Calculated properties

Al6Sr2Ba in P6/mmm, hexagonal / r2SCAN (remark: metallic, and in good metals electrons carry most of the heat) / B/G ratio 1.43 / longitudinal elastic wave velocity (vl) 5.19 km/s / transverse wave speed cT 3.12 km/s / vm 3.45 km/s / Debye temperature θD 333 K / minimum phonon thermal conductivity 0.67 W m⁻¹ K⁻¹